DFT results

* clean Mo(110), reaction MoF6 → MoF4* + F* + F* at a full inhibitor layer of pyridine (bound by pyridine → C5H4N* + ½ H2; 4.6 per nm²), less one molecule per cell,, cell footprint 1.54 nm²: r2SCAN+rVV10 (remark: an unconfirmed saddle; the inhibitors move aside, over an unknown barrier) Bader partial charge on the reacting F atom in the transition-state structure -0.76 e